First-principles data

## Zr₅Ga₄ in P6₃/mcm
DFT (LDA) results
density of states within about 0.4 eV of the Fermi level: 0.919 states/eV per atom

## Ta₂CN in P-6m2, Bᵢ⁰ center, 32-atom cell
DFT-PBEsol results
density of states within about 0.4 eV of the Fermi level: 0.380 states/eV per atom